Relaxed structures from a DFT study of these cases:
- trimethylgallium adsorbed on a full inhibitor layer of (dimethylamino)trimethylsilane (bound by SiMe3(NMe2) + H* → SiC3H9* + C2H7N; 2.5 per nm²) on amorphous HfO2 with 6.7 OH per nm²
- the reaction O-H* + GaMe3 → O-GaMe2* + CH4 (GaMe3 = trimethylgallium) at a full inhibitor layer of (dimethylamino)trimethylsilane (bound by SiMe3(NMe2) + H* → SiC3H9* + C2H7N; 2.5 per nm²) on amorphous HfO2 with 6.7 OH per nm²
- the reaction O-[C3H9Si]* + GaMe3 → O-GaMe2* + [C3H9Si]Me (GaMe3 = trimethylgallium) at a full inhibitor layer of (dimethylamino)trimethylsilane (bound by SiMe3(NMe2) + H* → SiC3H9* + C2H7N; 2.5 per nm²) on amorphous HfO2 with 6.7 OH per nm²
- trimethylgallium adsorbed on a full inhibitor layer of (dimethylamino)trimethylsilane (bound by SiMe3(NMe2) + H* → SiC3H9* + C2H7N; 2.5 per nm²), less one molecule per cell, on amorphous HfO2 with 6.7 OH per nm²
- the reaction O-H* + GaMe3 → O-GaMe2* + CH4 (GaMe3 = trimethylgallium) at a full inhibitor layer of (dimethylamino)trimethylsilane (bound by SiMe3(NMe2) + H* → SiC3H9* + C2H7N; 2.5 per nm²), less one molecule per cell, on amorphous HfO2 with 6.7 OH per nm²
- the reaction O-[C3H9Si]* + GaMe3 → O-GaMe2* + [C3H9Si]Me (GaMe3 = trimethylgallium) at a full inhibitor layer of (dimethylamino)trimethylsilane (bound by SiMe3(NMe2) + H* → SiC3H9* + C2H7N; 2.5 per nm²), less one molecule per cell, on amorphous HfO2 with 6.7 OH per nm²

They can include metastable forms and reference structures, such as a clean host or a free molecule. Learned potentials proposed many of the starting structures, and made any amorphous part.

A slab (C12GaH47Hf28O63Si3), relaxed in r2SCAN+rVV10 with the first 49 atoms held:
154
Lattice="11.0452 0 0 -0.3012 10.8186 0 0 0 30" pbc="T T F"
H 3.936 6.808 6
O 4.147 7.473 6.655
H 0.503 1.544 7.021
H 2.618 3.776 7.005
O 1.034 0.885 7.479
O 1.971 3.436 7.627
H 6.892 8.544 7.691
O 1.544 9.102 7.87
O 9.528 8.735 8.066
Hf 3.057 7.979 8.209
H 4.377 10.627 8.22
O 2.018 6.307 8.3
O 4.565 9.685 8.312
O 6.901 8.257 8.61
Hf -0.088 9.996 8.559
O 10.165 4.413 8.75
Hf 2.333 1.742 8.914
O 4.261 1.958 8.916
Hf 1.026 4.792 8.981
H 6.879 6.044 8.958
O 9.872 0.572 9.287
O 6.962 5.309 9.578
O 7.571 2.533 9.751
Hf 8.725 8.243 9.782
O 1.72 0.124 9.932
Hf 5.617 9.168 10.042
O 1.548 3.061 10.13
Hf 8.717 4.309 10.109
O 3.958 7.954 10.117
Hf 5.618 2.347 10.356
O 9.403 6.454 10.389
O 10.53 9.066 10.431
O 5.564 0.263 10.567
Hf 8.797 1.012 10.78
O 7.66 9.826 10.836
O 0.983 5.385 10.872
O 5.046 4.194 10.951
O 6.887 7.56 10.973
O 9.74 2.813 11.216
Hf 6.206 5.764 11.69
O 1.466 8.172 11.661
Hf 0.733 10.249 11.7
Hf -0.152 6.857 11.828
Hf 0.517 3.438 11.92
O 7.726 4.499 11.956
O 4.279 2.079 12.061
O 6.846 1.814 12.203
Hf 3.387 7.977 12.179
O 5.192 9.052 12.168
O 9.962 0.183 12.265
O 0.994 1.493 12.35
O 4.174 6.125 12.344
Hf 5.174 0.304 12.641
O 10.287 5.044 12.601
O 2.786 10.196 12.568
Hf 4.035 3.956 12.81
O 9.405 8.104 12.801
Hf 7.379 8.693 12.754
O 2.064 4.009 13.151
O 6.748 6.891 13.471
O 6.708 10.463 13.496
Hf 7.486 3.15 13.581
O 5.809 4.317 13.586
O 0.441 9.915 13.731
O 0.387 6.876 13.921
Hf 10.779 1.07 13.995
O -0.062 3.159 14.21
O 2.997 8.11 14.244
O 8.848 1.744 14.316
O 4.499 0.024 14.555
Hf 10.24 5.155 14.587
O 3.859 2.791 14.801
O 8.297 4.696 14.839
Hf 10.142 8.614 14.753
Hf 2.25 10.083 14.755
O 6.48 1.891 14.948
H 5.757 4.91 14.909
O 7.931 8.763 14.868
O 1.555 1.239 15.073
Hf 1.873 3.348 15.104
O 3.207 5.238 15.122
Hf 7.883 0.155 15.17
Hf 7.46 6.681 15.386
Hf 1.901 6.823 15.375
O 9.607 10.535 15.393
O 9.496 6.845 15.626
O 0.762 5.027 15.831
O 5.859 5.351 15.832
Hf 4.819 1.469 15.921
O 0.985 8.648 15.865
O 3.081 10.815 16.69
O 6.63 0.211 16.845
Hf 4.2 4.896 16.901
O 6.832 7.462 17.088
O 2.624 3.424 17.16
O 2.914 6.623 17.207
H 10.609 2.655 17.331
H 2.741 0.07 17.404
O 5.236 3.014 17.375
H 6.193 3.144 17.385
H 0.461 1.138 17.454
H 6.167 7.018 17.634
H 7.979 4.422 17.798
C 0.219 2.063 17.982
H 3.028 7.157 17.997
H 8.425 8.895 17.961
H 9.119 10.53 18.093
H 4.776 8.975 18.161
Si 6.647 10.555 18.415
Si 1.713 3.056 18.507
H 1.117 8.644 18.506
C 8.368 9.844 18.496
H 0.548 5.221 18.619
O 4.959 5.651 18.558
H 8.401 5.857 18.711
C 8.013 4.839 18.809
H 10.676 1.806 18.869
C 5.312 9.395 19.014
H 2.342 9.753 19.126
H 3.283 1.24 19.222
H 7.651 2.012 19.158
H 0.621 10.159 19.244
C 1.137 4.624 19.321
C 1.347 9.344 19.315
H 8.711 4.254 19.409
C 6.926 1.267 19.499
H 5.938 1.733 19.523
H 8.632 9.656 19.542
Ga 6.234 4.941 19.619
H 5.727 8.563 19.587
C 2.805 2.105 19.687
H 1.979 5.23 19.661
H 4.595 9.916 19.653
H 3.602 2.754 20.06
H 0.516 4.403 20.193
H 10.729 6.775 20.386
H 3.125 6.91 20.381
H 7.193 0.999 20.525
H 2.236 1.747 20.55
Si 1.309 8.548 21.011
H 9.912 8.153 21.122
C 10.8 7.518 21.182
C 2.854 7.508 21.255
C 5.64 4.535 21.428
H 4.567 4.698 21.524
H 3.709 8.156 21.467
H 5.875 3.502 21.689
H 6.154 5.18 22.145
H 2.743 6.823 22.1
H 10.767 6.991 22.139
H 0.438 10.544 22.223
H 2.203 10.513 22.244
C 1.308 9.89 22.32
H 1.291 9.464 23.326

A slab (C8GaH35Hf28O63Si2), relaxed in r2SCAN+rVV10 with the first 49 atoms held:
137
Lattice="11.0452 0 0 -0.3012 10.8186 0 0 0 30" pbc="T T F"
H 3.936 6.808 6
O 4.147 7.473 6.655
H 0.503 1.544 7.021
H 2.618 3.776 7.005
O 1.034 0.885 7.479
O 1.971 3.436 7.627
H 6.892 8.544 7.691
O 1.544 9.102 7.87
O 9.528 8.735 8.066
Hf 3.057 7.979 8.209
H 4.377 10.627 8.22
O 2.018 6.307 8.3
O 4.565 9.685 8.312
O 6.901 8.257 8.61
Hf -0.088 9.996 8.559
O 10.165 4.413 8.75
Hf 2.333 1.742 8.914
O 4.261 1.958 8.916
Hf 1.026 4.792 8.981
H 6.879 6.044 8.958
O 9.872 0.572 9.287
O 6.962 5.309 9.578
O 7.571 2.533 9.751
Hf 8.725 8.243 9.782
O 1.72 0.124 9.932
Hf 5.617 9.168 10.042
O 1.548 3.061 10.13
Hf 8.717 4.309 10.109
O 3.958 7.954 10.117
Hf 5.618 2.347 10.356
O 9.403 6.454 10.389
O 10.53 9.066 10.431
O 5.564 0.263 10.567
Hf 8.797 1.012 10.78
O 7.66 9.826 10.836
O 0.983 5.385 10.872
O 5.046 4.194 10.951
O 6.887 7.56 10.973
O 9.74 2.813 11.216
Hf 6.206 5.764 11.69
O 1.466 8.172 11.661
Hf 0.733 10.249 11.7
Hf -0.152 6.857 11.828
Hf 0.517 3.438 11.92
O 7.726 4.499 11.956
O 4.279 2.079 12.061
O 6.846 1.814 12.203
Hf 3.387 7.977 12.179
O 5.192 9.052 12.168
O 9.961 0.184 12.266
O 4.173 6.124 12.345
O 0.994 1.492 12.352
Hf 5.17 0.302 12.64
O 10.289 5.045 12.601
O 2.786 10.197 12.566
Hf 4.034 3.959 12.807
O 9.404 8.103 12.805
Hf 7.378 8.691 12.757
O 2.065 4.005 13.148
O 6.746 6.892 13.471
O 6.706 10.462 13.501
Hf 7.488 3.147 13.58
O 5.81 4.316 13.58
O 0.438 9.916 13.732
O 0.389 6.879 13.923
Hf 10.777 1.069 13.996
O -0.059 3.16 14.213
O 2.999 8.112 14.242
O 8.848 1.743 14.315
O 4.498 0.024 14.557
Hf 10.246 5.157 14.588
O 3.861 2.796 14.81
O 8.303 4.695 14.838
Hf 10.14 8.615 14.756
Hf 2.246 10.087 14.759
H 5.756 4.905 14.893
O 7.93 8.759 14.875
O 6.485 1.898 14.954
O 1.553 1.237 15.081
Hf 1.874 3.352 15.107
O 3.202 5.237 15.113
Hf 7.882 0.155 15.175
Hf 7.466 6.671 15.388
Hf 1.904 6.831 15.376
O 9.604 10.535 15.398
O 9.501 6.844 15.626
O 0.766 5.032 15.834
O 5.858 5.342 15.821
Hf 4.822 1.467 15.923
O 0.99 8.654 15.867
O 3.378 0.004 16.693
O 6.615 0.203 16.838
Hf 4.202 4.891 16.889
O 6.865 7.404 17.113
O 2.62 3.422 17.167
O 2.947 6.631 17.192
H 10.501 2.993 17.338
H 6.207 3.152 17.315
H 2.721 0.146 17.379
H 0.228 1.397 17.406
O 5.253 3.01 17.38
H 7.966 4.344 17.72
H 6.204 6.956 17.662
H 8.4 8.898 17.922
C 0.065 2.328 17.958
H 3.064 7.146 17.994
H 4.81 8.823 17.965
H 9.033 10.532 18.251
Si 6.557 10.487 18.404
Si 1.659 3.136 18.502
C 8.28 9.791 18.535
O 4.974 5.623 18.551
H 0.816 5.443 18.709
H 8.418 5.712 18.715
H 10.515 2.087 18.845
C 8.004 4.701 18.754
C 5.182 9.311 18.867
H 2.603 0.95 19.308
H 7.552 1.895 19.254
H 8.682 4.063 19.32
H 4.355 9.851 19.335
C 1.316 4.74 19.378
C 6.796 1.157 19.541
H 5.82 1.647 19.535
Ga 6.221 4.788 19.556
H 5.516 8.533 19.557
H 8.48 9.509 19.573
C 2.585 1.988 19.65
H 2.24 5.205 19.735
H 3.623 2.311 19.77
H 0.672 4.572 20.245
H 7.011 0.851 20.569
H 2.122 1.989 20.64
H 4.591 3.885 21.278
C 5.594 4.311 21.336
H 6.254 3.602 21.833
H 5.529 5.214 21.947

A slab (C9GaH39Hf28O63Si2), relaxed in r2SCAN+rVV10 with the first 49 atoms held:
142
Lattice="11.0452 0 0 -0.3012 10.8186 0 0 0 30" pbc="T T F"
H 3.936 6.808 6
O 4.147 7.473 6.655
H 0.503 1.544 7.021
H 2.618 3.776 7.005
O 1.034 0.885 7.479
O 1.971 3.436 7.627
H 6.892 8.544 7.691
O 1.544 9.102 7.87
O 9.528 8.735 8.066
Hf 3.057 7.979 8.209
H 4.377 10.627 8.22
O 2.018 6.307 8.3
O 4.565 9.685 8.312
O 6.901 8.257 8.61
Hf -0.088 9.996 8.559
O 10.165 4.413 8.75
Hf 2.333 1.742 8.914
O 4.261 1.958 8.916
Hf 1.026 4.792 8.981
H 6.879 6.044 8.958
O 9.872 0.572 9.287
O 6.962 5.309 9.578
O 7.571 2.533 9.751
Hf 8.725 8.243 9.782
O 1.72 0.124 9.932
Hf 5.617 9.168 10.042
O 1.548 3.061 10.13
Hf 8.717 4.309 10.109
O 3.958 7.954 10.117
Hf 5.618 2.347 10.356
O 9.403 6.454 10.389
O 10.53 9.066 10.431
O 5.564 0.263 10.567
Hf 8.797 1.012 10.78
O 7.66 9.826 10.836
O 0.983 5.385 10.872
O 5.046 4.194 10.951
O 6.887 7.56 10.973
O 9.74 2.813 11.216
Hf 6.206 5.764 11.69
O 1.466 8.172 11.661
Hf 0.733 10.249 11.7
Hf -0.152 6.857 11.828
Hf 0.517 3.438 11.92
O 7.726 4.499 11.956
O 4.279 2.079 12.061
O 6.846 1.814 12.203
Hf 3.387 7.977 12.179
O 5.192 9.052 12.168
O 9.978 0.175 12.25
O 1.004 1.496 12.349
O 4.186 6.122 12.35
Hf 5.171 0.299 12.63
O 10.288 5.047 12.601
O 2.79 10.181 12.55
Hf 7.394 8.711 12.738
Hf 4.038 3.957 12.812
O 9.408 8.107 12.781
O 2.073 3.999 13.156
O 6.768 6.891 13.471
O 6.717 10.475 13.476
Hf 7.482 3.152 13.596
O 5.797 4.303 13.617
O 0.451 9.914 13.73
O 0.366 6.893 13.929
Hf 10.794 1.079 13.988
O 8.861 1.75 14.242
O -0.063 3.169 14.216
O 2.993 8.101 14.244
O 4.477 0.043 14.526
Hf 10.207 5.167 14.586
Hf 10.145 8.611 14.746
O 8.268 4.705 14.818
O 7.956 8.792 14.827
Hf 2.25 10.068 14.754
O 3.868 2.792 14.887
H 5.781 4.886 14.97
Hf 7.921 0.165 15.137
O 1.549 1.248 15.091
O 6.536 1.863 15.054
Hf 1.861 3.352 15.125
O 3.219 5.226 15.146
Hf 7.385 6.734 15.37
Hf 1.894 6.814 15.39
O 9.633 10.544 15.378
O 9.428 6.86 15.62
O 0.75 5.055 15.797
Hf 4.825 1.424 15.942
O 5.869 5.336 15.889
O 0.986 8.635 15.87
O 6.338 7.881 16.693
H 6.058 9.626 16.733
O 6.206 10.614 16.681
O 3.088 10.762 16.677
Hf 4.18 4.833 16.921
H 9.288 1.717 17.14
H 7.823 2.692 17.149
O 2.499 3.471 17.193
O 2.884 6.553 17.243
H 5.742 7.418 17.295
H 2.754 0.073 17.388
O 5.086 2.925 17.453
H 0.787 1.02 17.65
C 8.401 1.974 17.735
H 7.899 4.914 17.822
H 5.926 2.969 17.923
H 10.48 4.073 17.985
H 2.965 7.088 18.035
H 9.306 9.731 17.976
H 8.078 6.664 18.116
Ga 7.506 0.331 18.472
O 5.021 5.638 18.535
C 1.111 1.376 18.633
H 8.796 2.51 18.605
Si 1.666 3.163 18.611
H 0.472 5.333 18.64
C 7.894 5.696 18.589
C 0.189 4.283 18.745
H 8.052 8.717 18.711
C 8.518 9.701 18.733
H 1.902 0.719 19.011
H 8.754 5.507 19.236
H 0.262 1.254 19.312
H 5.222 1.236 19.373
C 5.922 0.445 19.647
Si 6.297 5.697 19.567
H 5.08 10.315 19.598
H 10.766 4.148 19.725
H 9.002 9.814 19.708
H 3.703 2.866 20.002
C 2.803 3.483 20.049
H 6.133 8.139 19.957
H 3.118 4.528 20.101
H 6.41 3.262 20.163
C 6.169 7.25 20.59
H 6.209 0.603 20.689
C 6.32 4.21 20.7
H 2.284 3.246 20.982
H 5.267 7.241 21.208
H 5.423 4.151 21.319
H 7.028 7.363 21.257
H 7.182 4.28 21.37

A slab (C9GaH39Hf28O63Si2), relaxed in r2SCAN+rVV10 with the first 49 atoms held:
142
Lattice="11.0452 0 0 -0.3012 10.8186 0 0 0 30" pbc="T T F"
H 3.936 6.808 6
O 4.147 7.473 6.655
H 0.503 1.544 7.021
H 2.618 3.776 7.005
O 1.034 0.885 7.479
O 1.971 3.436 7.627
H 6.892 8.544 7.691
O 1.544 9.102 7.87
O 9.528 8.735 8.066
Hf 3.057 7.979 8.209
H 4.377 10.627 8.22
O 2.018 6.307 8.3
O 4.565 9.685 8.312
O 6.901 8.257 8.61
Hf -0.088 9.996 8.559
O 10.165 4.413 8.75
Hf 2.333 1.742 8.914
O 4.261 1.958 8.916
Hf 1.026 4.792 8.981
H 6.879 6.044 8.958
O 9.872 0.572 9.287
O 6.962 5.309 9.578
O 7.571 2.533 9.751
Hf 8.725 8.243 9.782
O 1.72 0.124 9.932
Hf 5.617 9.168 10.042
O 1.548 3.061 10.13
Hf 8.717 4.309 10.109
O 3.958 7.954 10.117
Hf 5.618 2.347 10.356
O 9.403 6.454 10.389
O 10.53 9.066 10.431
O 5.564 0.263 10.567
Hf 8.797 1.012 10.78
O 7.66 9.826 10.836
O 0.983 5.385 10.872
O 5.046 4.194 10.951
O 6.887 7.56 10.973
O 9.74 2.813 11.216
Hf 6.206 5.764 11.69
O 1.466 8.172 11.661
Hf 0.733 10.249 11.7
Hf -0.152 6.857 11.828
Hf 0.517 3.438 11.92
O 7.726 4.499 11.956
O 4.279 2.079 12.061
O 6.846 1.814 12.203
Hf 3.387 7.977 12.179
O 5.192 9.052 12.168
O 9.971 0.178 12.257
O 1.001 1.494 12.343
O 4.185 6.124 12.351
Hf 5.158 0.297 12.631
O 10.287 5.045 12.601
O 2.792 10.189 12.556
Hf 7.39 8.706 12.739
Hf 4.041 3.955 12.82
O 9.406 8.107 12.789
O 2.071 4.015 13.15
O 6.756 6.897 13.474
O 6.713 10.475 13.475
Hf 7.48 3.154 13.594
O 5.803 4.31 13.627
O 0.451 9.909 13.727
O 0.367 6.886 13.927
Hf 10.794 1.075 13.987
O -0.057 3.164 14.211
O 2.996 8.1 14.238
O 8.861 1.753 14.272
O 4.495 0.026 14.543
Hf 10.216 5.163 14.586
O 3.863 2.776 14.815
O 8.275 4.709 14.824
Hf 10.147 8.611 14.751
O 7.943 8.786 14.836
Hf 2.251 10.075 14.757
H 5.781 4.894 15.005
Hf 7.911 0.159 15.131
O 1.572 1.235 15.061
O 6.541 1.873 15.058
Hf 1.868 3.352 15.11
O 3.217 5.219 15.147
Hf 7.411 6.725 15.373
Hf 1.9 6.812 15.374
O 9.626 10.541 15.366
O 9.447 6.855 15.627
O 0.748 5.043 15.812
Hf 4.816 1.455 15.929
O 5.87 5.357 15.915
O 0.989 8.64 15.864
O 3.096 10.778 16.693
O 6.258 10.754 16.769
Hf 4.175 4.865 16.943
O 6.552 7.779 16.871
H 6.09 9.794 16.907
O 2.548 3.465 17.157
O 2.899 6.611 17.207
H 10.643 2.364 17.326
H 2.791 0.05 17.434
H 0.707 1.006 17.441
H 7.967 2.758 17.44
O 5.085 2.949 17.409
H 6.014 7.287 17.502
H 5.957 3.025 17.821
H 9.485 10.317 17.864
C 0.329 1.877 17.98
H 2.887 7.133 18.013
H 8.346 9.012 18.229
C 7.907 2.393 18.472
Si 1.683 3.034 18.519
H 0.388 5.136 18.568
C 8.705 9.992 18.553
Ga 7.501 0.445 18.698
O 4.864 5.538 18.669
H 10.823 1.513 18.85
H 8.88 2.599 18.921
H 7.2 3.022 19.029
H 3.182 1.212 19.346
C 0.983 4.575 19.293
H 4.797 10.558 19.251
H 3.889 8.393 19.402
H 9.167 9.864 19.537
H 6.934 7.754 19.573
C 2.827 2.177 19.712
H 1.782 5.229 19.65
C 5.963 0.016 19.859
H 3.713 2.784 19.909
H 0.349 4.333 20.15
Si 5.002 6.28 20.124
H 7.472 6.182 20.161
H 2.717 7.304 20.183
C 3.747 7.672 20.214
C 6.725 6.968 20.302
H 5.669 0.871 20.472
H 5.875 9.995 20.524
H 2.322 2 20.666
H 3.851 8.239 21.143
H 6.875 7.394 21.297
H 5.334 4.194 21.422
H 3.638 4.682 21.458
C 4.664 5.055 21.491
H 4.818 5.514 22.471

A slab (C6H30Hf28O63Si2), relaxed in r2SCAN+rVV10 with the first 49 atoms held:
129
Lattice="11.0452 0 0 -0.3012 10.8186 0 0 0 30" pbc="T T F"
H 3.936 6.808 6
O 4.147 7.473 6.655
H 0.503 1.544 7.021
H 2.618 3.776 7.005
O 1.034 0.885 7.479
O 1.971 3.436 7.627
H 6.892 8.544 7.691
O 1.544 9.102 7.87
O 9.528 8.735 8.066
Hf 3.057 7.979 8.209
H 4.377 10.627 8.22
O 2.018 6.307 8.3
O 4.565 9.685 8.312
O 6.901 8.257 8.61
Hf -0.088 9.996 8.559
O 10.165 4.413 8.75
Hf 2.333 1.742 8.914
O 4.261 1.958 8.916
Hf 1.026 4.792 8.981
H 6.879 6.044 8.958
O 9.872 0.572 9.287
O 6.962 5.309 9.578
O 7.571 2.533 9.751
Hf 8.725 8.243 9.782
O 1.72 0.124 9.932
Hf 5.617 9.168 10.042
O 1.548 3.061 10.13
Hf 8.717 4.309 10.109
O 3.958 7.954 10.117
Hf 5.618 2.347 10.356
O 9.403 6.454 10.389
O 10.53 9.066 10.431
O 5.564 0.263 10.567
Hf 8.797 1.012 10.78
O 7.66 9.826 10.836
O 0.983 5.385 10.872
O 5.046 4.194 10.951
O 6.887 7.56 10.973
O 9.74 2.813 11.216
Hf 6.206 5.764 11.69
O 1.466 8.172 11.661
Hf 0.733 10.249 11.7
Hf -0.152 6.857 11.828
Hf 0.517 3.438 11.92
O 7.726 4.499 11.956
O 4.279 2.079 12.061
O 6.846 1.814 12.203
Hf 3.387 7.977 12.179
O 5.192 9.052 12.168
O 9.965 0.176 12.262
O 0.997 1.491 12.349
O 4.182 6.122 12.353
Hf 5.162 0.3 12.627
O 10.29 5.044 12.6
O 2.785 10.185 12.55
Hf 7.389 8.709 12.737
Hf 4.044 3.955 12.822
O 9.409 8.105 12.785
O 2.076 3.997 13.155
O 6.756 6.897 13.471
O 6.702 10.473 13.475
Hf 7.489 3.153 13.594
O 5.808 4.314 13.611
O 0.446 9.916 13.733
O 0.375 6.889 13.928
Hf 10.786 1.073 13.995
O -0.06 3.163 14.212
O 2.995 8.107 14.245
O 8.861 1.745 14.272
O 4.47 0.062 14.525
Hf 10.222 5.165 14.584
Hf 10.144 8.615 14.748
O 8.284 4.706 14.822
O 7.953 8.788 14.823
Hf 2.251 10.078 14.755
O 3.879 2.798 14.886
O 6.545 1.904 15.045
H 5.786 4.889 14.967
Hf 7.899 0.154 15.138
O 1.55 1.241 15.088
Hf 1.874 3.342 15.117
O 3.226 5.232 15.143
Hf 7.409 6.722 15.369
Hf 1.897 6.818 15.387
O 9.622 10.54 15.404
O 9.449 6.859 15.626
O 0.762 5.045 15.798
O 5.873 5.337 15.887
O 0.988 8.637 15.872
Hf 4.862 1.416 15.958
O 3.089 10.768 16.683
O 6.199 10.801 16.68
O 6.524 7.798 16.827
Hf 4.18 4.835 16.911
H 6.065 9.872 16.95
O 2.515 3.452 17.19
O 2.883 6.547 17.245
H 2.735 0.091 17.373
H 5.904 7.332 17.402
H 0.696 1.054 17.536
O 5.104 2.931 17.473
H 5.982 3.038 17.853
H 7.797 4.513 18
H 3.001 7.091 18.026
H 10.507 4.125 18.06
H 8.229 6.22 18.157
C 1.002 1.368 18.538
O 5.007 5.648 18.541
Si 1.673 3.116 18.592
H 0.57 5.336 18.681
C 7.871 5.345 18.708
C 0.252 4.297 18.792
H 1.722 0.641 18.929
H 0.122 1.296 19.184
H 8.653 5.091 19.426
Si 6.259 5.702 19.597
H 6.522 8.165 19.602
H 10.863 4.173 19.789
H 3.693 2.63 19.945
C 2.837 3.302 20.031
H 3.225 4.32 20.104
C 6.342 7.402 20.364
H 6.01 3.406 20.545
C 6.059 4.422 20.946
H 5.411 7.649 20.88
H 2.32 3.075 20.967
H 7.153 7.467 21.094
H 5.158 4.582 21.54
H 6.916 4.466 21.624

A slab (C9GaH39Hf28O63Si2), relaxed in r2SCAN+rVV10 with the first 49 atoms held:
142
Lattice="11.0452 0 0 -0.3012 10.8186 0 0 0 30" pbc="T T F"
H 3.936 6.808 6
O 4.147 7.473 6.655
H 0.503 1.544 7.021
H 2.618 3.776 7.005
O 1.034 0.885 7.479
O 1.971 3.436 7.627
H 6.892 8.544 7.691
O 1.544 9.102 7.87
O 9.528 8.735 8.066
Hf 3.057 7.979 8.209
H 4.377 10.627 8.22
O 2.018 6.307 8.3
O 4.565 9.685 8.312
O 6.901 8.257 8.61
Hf -0.088 9.996 8.559
O 10.165 4.413 8.75
Hf 2.333 1.742 8.914
O 4.261 1.958 8.916
Hf 1.026 4.792 8.981
H 6.879 6.044 8.958
O 9.872 0.572 9.287
O 6.962 5.309 9.578
O 7.571 2.533 9.751
Hf 8.725 8.243 9.782
O 1.72 0.124 9.932
Hf 5.617 9.168 10.042
O 1.548 3.061 10.13
Hf 8.717 4.309 10.109
O 3.958 7.954 10.117
Hf 5.618 2.347 10.356
O 9.403 6.454 10.389
O 10.53 9.066 10.431
O 5.564 0.263 10.567
Hf 8.797 1.012 10.78
O 7.66 9.826 10.836
O 0.983 5.385 10.872
O 5.046 4.194 10.951
O 6.887 7.56 10.973
O 9.74 2.813 11.216
Hf 6.206 5.764 11.69
O 1.466 8.172 11.661
Hf 0.733 10.249 11.7
Hf -0.152 6.857 11.828
Hf 0.517 3.438 11.92
O 7.726 4.499 11.956
O 4.279 2.079 12.061
O 6.846 1.814 12.203
Hf 3.387 7.977 12.179
O 5.192 9.052 12.168
O 9.939 0.172 12.273
O 0.972 1.477 12.337
O 4.178 6.117 12.339
O 2.785 10.176 12.541
Hf 5.166 0.306 12.638
O 10.294 5.041 12.591
Hf 7.388 8.708 12.745
Hf 4.037 3.989 12.79
O 9.402 8.096 12.804
O 2.092 3.891 13.158
O 6.759 6.881 13.464
O 6.698 10.459 13.492
Hf 7.484 3.129 13.599
O 5.794 4.293 13.601
O 0.439 9.902 13.728
O 0.387 6.873 13.922
Hf 10.778 1.069 13.995
O -0.063 3.164 14.215
O 3.006 8.104 14.242
O 8.865 1.758 14.307
O 4.427 0.109 14.518
Hf 10.24 5.156 14.576
Hf 2.241 10.08 14.75
O 8.279 4.729 14.792
Hf 10.154 8.599 14.761
H 5.781 4.907 14.9
O 7.919 8.743 14.87
O 6.519 1.885 14.995
O 3.206 5.197 15.042
O 1.564 1.231 15.06
Hf 7.889 0.15 15.163
O 3.923 2.862 15.215
Hf 1.875 3.324 15.155
Hf 7.436 6.67 15.339
Hf 1.934 6.795 15.391
O 9.618 10.516 15.387
O 9.459 6.837 15.635
O 0.759 5.055 15.808
O 5.869 5.343 15.834
O 0.983 8.613 15.869
Hf 4.951 1.29 16.062
O 3.073 10.704 16.681
O 6.244 10.769 16.683
Hf 4.195 4.644 16.802
O 6.562 7.63 17.001
H 10.355 2.821 17.177
O 2.387 3.553 17.238
O 3.045 6.484 17.164
H 0.229 1.334 17.469
H 5.928 7.044 17.451
H 2.506 10.697 17.458
O 5.019 2.758 17.57
H 7.689 3.997 17.583
H 9.042 9.864 17.795
C 10.959 2.282 17.916
H 8.327 5.595 18.01
H 3.147 6.948 17.998
Ga 6.512 9.37 17.984
H 0.852 9.326 18.202
H 4.026 9.055 18.276
H 5.423 2.76 18.441
C 7.896 4.674 18.417
Si 1.368 3.297 18.518
O 5.079 5.371 18.493
H 0.263 5.507 18.471
C 8.352 9.632 18.611
H 10.293 2.046 18.752
H 8.675 4.217 19.035
C 4.837 9.21 18.989
H 8.736 8.745 19.118
C 0.793 4.921 19.226
C 0.878 9.511 19.277
H 8.398 10.466 19.318
H 2.732 1.415 19.404
Si 6.369 5.032 19.446
H 4.617 10.127 19.544
H 0.349 10.436 19.503
H 1.64 5.514 19.583
H 1.906 9.578 19.63
H 4.857 8.383 19.7
C 2.326 2.346 19.807
H 0.379 8.687 19.785
H 6.007 2.552 20.102
H 0.121 4.766 20.075
H 7.012 7.358 20.067
H 3.168 2.942 20.165
C 6.047 3.544 20.564
C 6.742 6.448 20.604
H 1.706 2.091 20.67
H 5.123 3.678 21.131
H 7.586 6.188 21.248
H 5.891 6.679 21.249
H 6.863 3.489 21.291
